First-principles data

HfZr5N3 (Cmmm, no. 65), (110) slab; r²SCAN; E_vac − E_F: 3.66 eV
Ga4SiO8 (C2/m, no. 12), Cl at an interstitial site (Cl_i); r2SCAN, against HSE06's band edges; donor transition level below the conduction band minimum: 2.30 eV; energy of the defect's acceptor level (E_VBM = 0): 2.29 eV; deepest defect transition level, from the nearer of the VBM and CBM: 2.29 eV
ThSn2 (Cmcm, no. 63), (021) slab; r²SCAN; E_vac − E_F: 4.31 eV
Hf(CN2)2 (Pbcn, no. 60); HSE06; calculated min. direct gap: 4.14 eV; calculated band gap including spin-orbit coupling: 4.11 eV
Cd2Ta2O7 (C2/m, no. 12); HSE06; calculated min. direct gap: 5.08 eV; calculated band gap including spin-orbit coupling: 4.83 eV [observed: Cd2Ta2O7 (Fd-3m): band gap 3.35 eV]
rutile ZnF2 (P42/mnm, no. 136); r2SCAN+rVV10; volumetric mass density: 5.02 g/cm3; cohesive energy: 3.77 eV per atom [observed: density 4.95 g/cm³ (tetragonal), cohesive energy 3.63 eV per atom (heats of formation)]
Ca3Nb4O12F2 (R-3m, no. 166); HSE06; calculated min. direct gap: 4.53 eV; calculated band gap including spin-orbit coupling: 4.19 eV
K2Te3 (Pnma), (111) surface; r2SCAN+rVV10; γ_surf: 0.29 J m⁻²
LaCoNi4 (Cmmm, no. 65), double counting: fixed, kelvin: 600; r2SCAN+DMFT at 600 K with a fixed double counting, paramagnetic; DMFT gap in the paramagnetic phase: 0.0 eV
BaNiAl4 (Cmcm), (130) surface, no spin; r²SCAN; E_vac − E_F: 3.19 eV
CuAlGeSe4 (I-4, no. 82); B3LYP; net spin moment: 0.00 μB per atom
WSe2 (P63/mmc, no. 194), Cl on the Se site (Cl_Se); the study of a defect in HSE06 (in r2SCAN+rVV10's lattice); HSE06 donor charge transition level below the conduction band minimum: 0.29 eV; deepest defect transition level measured from the nearer of the VBM and CBM (HSE06): 0.29 eV
open-framework Si (Si24), S at a substitutional site (S_Si); the study of a defect (r2SCAN, against HSE06's band edges); E_form (mid-gap Fermi level, growth conditions favoring the defect): 2.21 eV; E_form (lowest-energy defect site, midgap E_F, growth conditions favouring the defect): 2.11 eV
Ba3Bi2O6 (I4/mmm); HSE06; calculated band gap: 1.09 eV
AgNbO3 (Cmcm, no. 63); HSE06; calculated band gap: 2.58 eV [observed: AgNbO3 (phase not stated): band gap 2.9 eV]
ZnSO4 (I-4), (001) surface; r2SCAN+rVV10; γ_surf: 0.72 J m⁻²